{"compound": "Al3V3As8", "space_group": "R3", "method": "PBE", "density of states within about 0.4 eV of the Fermi level [states/eV per atom]": 0.474, "spin polarisation near the Fermi level [%]": 82.44, "largest spin moment on one atom [μB]": 2.586}
{"compound": "MnZnO2", "space_group": "Pm", "system": "on the lattice of CoZnO2", "method": "PBEsol", "net magnetic moment [μB/atom]": 0.00}
{"compound": "MgSiAs2", "space_group": "Pna21, #33", "method": "MACE-MPA-0 (machine-learned potential)", "volume [Å³/atom]": 24.3}
{"compound": "Mo2Nb3N5", "space_group": "R-3m, #166", "method": "PBEsol", "remark": "doubtful: it includes the strain energy of another functional's geometry", "formation energy [eV/atom]": -1.01}